DFT results

FeIr4 in I4/m, #87; PBEsol with spin-orbit coupling in second variation; MCA constant K at the PBEsol level 5.35 MJ/m³; anisotropy energy E_ani per magnetic atom from the PBEsol functional 2.315 meV; orbital magnetic moment of the most magnetic atom (PBEsol) 0.10 μB